DFT results

- H1 V2 (space group I41/amd), +2% biaxial strain in (100), no Poisson relaxation: PBE mean distance to the nearest neighbour 1.835 Å, shortest distance from H to its first shell of neighbours 1.834 Å, longest distance from H to its first shell of neighbours 1.835 Å
- Bi2 Li1 P1 Pd4 (space group P4/mmm): MACE-MPA-0 (machine-learned potential) lowest optical phonon at the zone centre (negative if imaginary) -94.60 cm⁻¹